DFT results

Q: What does WC give for Ti4NbN5 (R-3m) (remark: doubtful: it includes the strain energy of another functional's geometry)?
A: The formation energy is -2.1 eV atom⁻¹.

Task: estimate the rev-vdW-DF2 result for alpha-SnO (P4/nmm) (started as Cmce).
Answer: formation energy -1.5 eV atom⁻¹
When SnO (P4/nmm) is measured, the formation enthalpy is -68.4 kcal/mol (single crystal, 298 K).

Task: estimate the PBE result for HfRuN2 (P-3m1) (remark: doubtful).
Answer: formation energy -0.3 eV atom⁻¹

Q: What does PBEsol give for SiSn (I-4m2)?
A: The formation energy is 0.3 eV atom⁻¹.

Task: estimate the SCAN result for VSiC2 (P63mc) (remark: doubtful: it includes the strain energy of another functional's geometry).
Answer: formation energy 0.0 eV atom⁻¹

Q: What does PBEsol give for yttrium scandium arsenide (YScAs2) (P4/mmm)?
A: The formation energy is -1.5 eV atom⁻¹.

Task: estimate the PW91 result for the Cu-Al compound Cu5Al3 (P-6m2) (remark: doubtful: it includes the strain energy of another functional's geometry).
Answer: formation energy -0.1 eV atom⁻¹

Q: What does PET-OMat-S (machine-learned potential) give for Ce4AuPdCu2 (Pmmm)?
A: The formation energy is -0.3 eV atom⁻¹.

Task: estimate the PET-OMat-S (machine-learned potential) result for InGaSbAs (Pmm2).
Answer: formation energy -0.2 eV atom⁻¹

Task: estimate the SCAN result for Nb3Mo4 (C2/m) (remark: doubtful: it includes the strain energy of another functional's geometry).
Answer: formation energy -0.1 eV atom⁻¹

Q: What does rVV10 give for TaReSe3Te (P3m1)?
A: The formation energy is -0.3 eV atom⁻¹.

Q: What does PBE+D3(BJ) give for AuInNF (R3m)?
A: The formation energy is -0.1 eV atom⁻¹.

Task: estimate the PBEsol result for cesium indium chloride (CsInCl4) (R-3m).
Answer: formation energy -1.3 eV atom⁻¹

Q: What does PET-OMAD-S (machine-learned potential) give for ordered Sn1.5Si3.5C (P3m1)?
A: The formation energy is 0.8 eV atom⁻¹.

Task: estimate the PET-OMat-S (machine-learned potential) result for NaAgB2C2 (P-3m1).
Answer: formation energy 0.2 eV atom⁻¹

Q: What does PBEsol give for ordered W0.5Mo0.5O3 (P4/mmm)?
A: The formation energy is -2.0 eV atom⁻¹.

Q: What does SevenNet-l3i5 (machine-learned potential) give for cobalt nickel silicide (Co4NiSi10) (I4/mmm)?
A: The formation energy is -0.5 eV atom⁻¹.

Q: What does MS2 give for ordered Si0.5Ge0.5O2 (Pmn21) (remark: doubtful: it includes the strain energy of another functional's geometry)?
A: The formation energy is -2.3 eV atom⁻¹.

Task: estimate the PBEsol result for B6N5As (Cm).
Answer: formation energy -0.7 eV atom⁻¹

Q: What does PBE+U give for Mn3PbSO8 (Fdd2)?
A: The formation energy is -1.6 eV atom⁻¹.

Task: estimate the SevenNet-0 (machine-learned potential) result for tin cadmium oxide (SnCdO2) (Cm) (remark: doubtful: it includes the strain energy of another functional's geometry).
Answer: formation energy -1.1 eV atom⁻¹

Task: estimate the LDA result for ordered Sn0.5Ge0.5S (P4/mmm).
Answer: formation energy -0.4 eV atom⁻¹

Q: What does LDA give for NaI (Cmmm) (remark: doubtful: it includes the strain energy of another functional's geometry)?
A: The formation energy is -1.4 eV atom⁻¹.
As measured, NaI (Fm-3m) has a formation enthalpy of -290 kJ/mol (298 K).

Task: estimate the PBEsol result for TiSi3O8 (R-3m) (R-3m order with 50% unlike pairs).
Answer: formation energy -2.9 eV atom⁻¹